Computed values

C diffusion toward the bulk at the N-terminated (10-11) face of ε-phase TaN (1.2 C atoms/nm², from the lowest-energy site within 2.15 Å below the surface to the lowest-energy site at a depth of 2.15–4.3 Å) was studied in rev-vdW-DF2 (remark: not checked against measurements; a host atom moved far off its site; metastable, as a structure with a displaced host atom lies lower; the saddle leads to a state with a displaced host atom; not the effective barrier, as the route passes a lower minimum that would trap the atom), where its energy of the saddle point relative to the starting site (without zero-point energy) equals 2.94 eV.

Within r²SCAN+rVV10 on rescaled rev-vdW-DF2 geometries, outward P diffusion at Al3Ti(110) (Al-terminated) (1.4 P nm⁻², initial state: lowest-energy site 2.15–5 Å deep, final state: lowest-energy site ≤ 2.15 Å deep) (remark: not checked against measurements; metastable, as a structure with a displaced host atom lies over 1 eV lower; the saddle leads to a state with a displaced host atom; not the effective barrier, as the route passes a lower minimum that would trap the atom) is found to have an energy of the saddle point relative to the starting site (without zero-point energy) of 0.47 eV.